vapor-phase abstraction reaction of ReCl5 with hydrogen atoms producing ReCl4 and HCl | ωB97M-V//ωB97X-D3(BJ) | Eckart tunneling coefficient of the highest-lying transition state at 100 °C: 990 | Eckart tunneling coefficient of the highest-lying transition state at 200 °C: 120 | Eckart tunneling coefficient of the highest-lying transition state at 300 °C: 34 | Eckart tunneling coefficient of the highest-lying transition state at 400 °C: 15
adsorbed tungsten cluster of 6 atoms on single-layer MoS2, lowest-energy structure found, unreacted with the surface | HSE06+D3(BJ)//r2SCAN+rVV10 (remark: the same calculation in r2SCAN+rVV10 missed its lab check; rests on an intact structure that is metastable against reacting with the surface) | cluster binding energy per atom vs. separated adatoms on the surface (positive = bound): 3.02 eV | Eb = (E_slab + n E_atom − E_cluster/slab)/n: 5.08 eV | fragmentation energy, N → 4 + 2 atoms, both fragments adsorbed: 5.46 eV
bond scission of adsorbed C2H5 that gives CH3CH* and H* on ruthenium (0001) | RPBE//rev-vdW-DF2 (remark: not checked against measurements) | reaction energy at infinite separation of the adsorbed species: -0.38 eV
gas-phase dissociation SiH3(SMe)⁺ → SiH2(SMe) + H⁺ | ωB97M-V//ωB97X-D3(BJ) (remark: not checked against measurements) | E_diss at 0 K: 8.35 eV
Al3Nb (I4/mmm), complex of one Nb atom on an Al site and one Al vacancy, Strukturbericht D0_22 | DFT-r2SCAN (remark: not checked against measurements; uses lower magnetic states in which it wasn't relaxed) | saddle-point volume minus initial-state volume for a jump along c: 1.0 Å^3 | Vineyard prefactor of the jump rate, c-axis hop: 19 THz | modulus of the saddle-point imaginary phonon frequency for c-axis migration: 3.4 THz
the gas-phase dissociative electron attachment e⁻ + BCl2(AsH3) → BCl(AsH3) + Cl⁻ | ωB97M-V//ωB97X-D3(BJ) (remark: not checked against measurements; a ligand is only loosely held, with no true bond) | thermochemical threshold at 0 K: 0.15 eV
Si(100)(2×1)-Cl (one Cl atop each dimer atom) with 1.7 F per nm² substituted for Cl, removal of one surface atom as SiF(g), surface unit cell of 1.18 nm² | rev-vdW-DF2//r2SCAN+rVV10 (remark: not checked against measurements; an upper bound) | lowest removal energy found among the sites, with any ligands supplied by the surface: 5.64 eV
W segregated at the Σ5 (310)[001] symmetric tilt grain boundary in fcc Rh, on the Rh site under the strongest compression, 1 solute/0.91 nm² | DFT-r2SCAN (remark: this method missed its lab check) | dopant or impurity segregation energy, bulk Rh substitutional site as zero (negative if trapped): -0.23 eV
the aqueous cleavage of the Ge-O bond of GeF3-OGe(OH)3 (a cluster model of GeO2) by HF2⁻, 3 further explicit waters, etchant at 1 mol/L, associative path | PBE0-D3(BJ)/SMD//B3LYP-D4 (remark: this method missed its lab check) | maximum Gibbs energy rise from the reactants or any on- or off-path minimum to a later transition state at 25 °C: 43.0 kJ mol⁻¹ | common logarithm of the transition-state theory (TST) rate per bond per second in 1 molar etchant at 25 °C: 5.3
Al2O3 on GaN(0001), O atom (bonded to 3 Al at 1.72 to 2.00 Å; 1.9 Å from the defect's centre; 2.9 Å into the amorphous Al2O3 from the interface at the N face (000-1) of GaN) at interstitial H (charge +1; 3.5 Å into the amorphous Al2O3 from the interface at the N face (000-1) of GaN) in a stack | HSE06 ΔSCF (remark: atoms' shifts narrowly missed their lab check; one small model of the interface; the glass has partly ordered; includes a wider rearrangement of the stack) | O 1s binding energy shift with respect to the same atom without the defect: 0.63 eV
fluorinated monoclinic HfO2(-111), with 18.3 F per nm², ligand transfer F* + Hhfac → hfac* + HF, which hands hfac to a top Hf atom (originally bonded to 5 F and 3 O), 1.31 nm² cell | r2SCAN+rVV10 (remark: the starting site has a lower form; the surface is metastable, as it has a lower form) | zero-point correction to the activation barrier from the adsorbed state: -0.05 eV | ZPE correction to ETS (referenced to separated reactants): 0.00 eV | ΔZPE_ads (before reaction): 0.05 eV | reaction ZPE change, ΔZPE_rxn (separated products minus separated reactants): -0.07 eV
gas-phase ligand-exchange reaction TiI4 + AlH3 → TiHI3 + AlH2I | collision-limit rate theory on ωB97M-V//ωB97X-D3(BJ) (remark: not checked against measurements; no saddle was found, and the real rate may be far lower; a second search found a slower path, over a saddle) | base-10 logarithm of an upper limit to the limiting high-pressure rate constant k∞ in cm³ molecule⁻¹ s⁻¹ at 100 °C: -9.4 | base-10 logarithm of an upper limit to the limiting high-pressure rate constant k∞ in cm³ molecule⁻¹ s⁻¹ at 200 °C: -9.3 | base-10 logarithm of an upper limit to the limiting high-pressure rate constant k∞ in cm³ molecule⁻¹ s⁻¹ at 300 °C: -9.3 | base-10 logarithm of an upper limit to the limiting high-pressure rate constant k∞ in cm³ molecule⁻¹ s⁻¹ at 400 °C: -9.3
β-phase Si3N4(0001) covered by 6.0 OH and 6.0 NH per nm², dichlorobis(cyclopentadienyl)hafnium adsorbed, 1.50 nm² slab cell, gas phase at 10 Pa | transition-state theory on r2SCAN+rVV10 (remark: not checked against measurements; the slab has a lower form) | log10 θ_mol,eq (fractional, non-reactive) at 250 °C: -7.2
gaseous SiF(OSiH3), name: fluoro(siloxo)silicon | r2SCAN-D4//ωB97X-D3(BJ) (remark: not checked against measurements) | vertical ionisation energy (VIE): 9.99 eV | adiabatic ionization energy: 9.22 eV | adiabatic electron affinity EA_ad: 0.45 eV | anion vertical electron detachment energy (VEDE): 0.74 eV
low-density amorphous InGaZnO4 (5.24 g/cm³), O atom (neighbours Zn at 1.98 Å (which has 4 O), Ga at 2.13 Å (4 O), In at 2.17 Å (5 O), In at 2.25 Å (5 O); 2.69 Å from the defect) at an O vacancy (charge +1; the missing O was bonded to 2 Ga and 1 Zn; nearest metals Ga at 1.8 Å, Zn at 2.1 Å, Ga at 2.5 Å, In at 3.4 Å and In at 3.7 Å) | DFT-r2SCAN (remark: not checked against measurements; a learned potential made the glass; this form is never the stable one in HSE06) | ¹⁷O a_iso: -71.0 MHz | ¹⁷O hyperfine tensor eigenvalue closest to zero: -60.5 MHz | principal value of A(¹⁷O) with the second-largest magnitude: -60.8 MHz | largest-magnitude ¹⁷O A-tensor principal component: -91.9 MHz
amorphous SiO2 slab bearing 4.1 OH per square nanometer of surface, band of the O-H stretch of hydrogen-bonded OH bonded to Si (the higher in wavenumber of 2 such; one mode per cell) at the reacting site before the step O-SiHCl2* + H2O → O-SiHCl(OH)* + HCl (earlier: SiHCl3 binds at O-H and loses Cl as HCl), 1.5 nm² supercell | r2SCAN+rVV10 (remark: one small patch, and a learned potential made the glass) | average bond length for the stretching mode: 0.975 Å | axial component of the bond's Cartesian interatomic force constant: 43.2 eV/Å² | hydrogen-bonded H···O separation: 1.86 Å
gas-phase reaction SiH2(NEt2)2 → SiH(NEt2) + HNEt2 | transition-state theory on PBE0-D3(BJ) (remark: not checked against measurements) | log10 of the high-pressure-limit rate constant in s⁻¹ at 200 °C: -16.8 | log10 of the high-pressure-limit rate constant in s⁻¹ at 300 °C: -11.6 | log10 of the high-pressure-limit rate constant in s⁻¹ at 400 °C: -7.9
reaction Cu(dmap)2* → Cu(CH3N(CH3)CH2C(CH3)O)(dmap)* + H* on Al-terminated θ-CuAl2(001) precovered with 21.9 Cu per nm², 1.83 nm² cell, dmap: 1-dimethylamino-2-propoxide | RPBE//rev-vdW-DF2 (remark: the surface itself rearranges; a bond is so stretched that an adsorbate may be little more than its pieces; the layer has a lower arrangement that the search missed; the barrier may be far too high, as the path may not begin at the reactant's lowest pose; the layer rearranges into a lower form than its reference; the layer is metastable) | activation energy from the adsorbed reactant: 1.22 eV
m-ZrO2(-111) hydroxylated with 4.5 bridging OH nm⁻², reaction C4H9O2* + H2O → C4H10O2 + OH* at a full inhibitor layer of butanal (bound by butanal + H* → C4H9O*; 3.0 per nm²), 1.33 nm² surface unit cell | rev-vdW-DF2//r2SCAN+rVV10 (remark: r2SCAN+rVV10 missed its lab check on layers' densities and losses) | adsorbed-product state energy with respect to the isolated reactants: -0.08 eV | reaction energy from the separated reactants to the separated products: 1.28 eV | overall reaction energy, separated reactants to separated products (annealed surface): 1.08 eV | desorption energy E_des of the gas-phase product: 1.36 eV
reaction TiCpCl3(g) + 5/2 [AlI3]2(g) + 15/2 H2(g) → Al3Ti(s) + AlCp(g) + AlCl3(g) + 15 HI(g) | ωB97M(2) with measured sublimation enthalpies and rev-vdW-DF2's formation energy of the solid (remark: the same calculation in ωB97M-V missed its lab check) | heat of reaction at 298 K (ΔH): 17.40 eV
scandium–iron neutral-atom pair in isolation, lowest-energy electronic solution found, vs. two non-interacting atoms | scalar-relativistic PBE0 (remark: not checked against measurements) | interatomic potential at 0.5 Å: 1022.1 eV | interatomic potential at 0.6 Å: 529.2 eV | interatomic potential at 0.7 Å: 281.2 eV | interatomic potential at 0.8 Å: 156.2 eV | interatomic potential at 0.9 Å: 89.90 eV | interatomic potential at 1 Å: 52.34 eV
16-formula-unit rutile TiO2 cell containing 1 Mg in place of Ti and 1 more in interstitial positions, T = 0 K, single domain, strain fixed at the zero-stress geometry, most favorable configuration found, SG Cm, ideal rutile cell axes, a ≤ b | r2SCAN+rVV10 with PBEsol's Born charges and ε∞ (remark: this method missed its lab check; the rutile cell can't hold a distortion that may lower it; undoped rutile TiO2 comes out much too soft) | mean static relative permittivity: 69.3 | static relative permittivity along the a axis: 63.4 | static permittivity εb: 60.9 | static εr along c: 83.5
F at the asymmetric 52.2° grain boundary (3 -4 0)/(2 -11 10) (Σ75) in bcc W, lowest arrangement found, 2.66 solute atoms per nm² | PBEsol + Landauer transport (remark: the same calculation in r2SCAN missed its lab check on pure metals' clean boundaries; the solute changed the boundary's structure) | change in specific resistance relative to the clean grain boundary: 0.090 fΩ m² | area-normalized resistance: 1.56 fΩ m² | average electron reflection coefficient, incident from the (3 -4 0) grain: 58.0 % | average electron reflection coefficient, incident from the (2 -11 10) grain: 58.5 % | G/A (Landauer): 0.3728 ×10¹⁵ S/m²
WSe2 (4 layers, AbA BcB CaC BcB from bottom to top), site letters run upward through the stack, cations lowercase and anions uppercase | DFT (LDA) (remark: not checked against measurements) | mean on-site electrostatic potential of layer 2 with respect to that of layer 1 (layers labeled from the bottom): -52.0 mV | mean on-site electrostatic potential of layer 3 with respect to that of layer 2 (layers labeled from the bottom): -62.8 mV | mean on-site electrostatic potential of layer 4 with respect to that of layer 3 (layers labeled from the bottom): 49.2 mV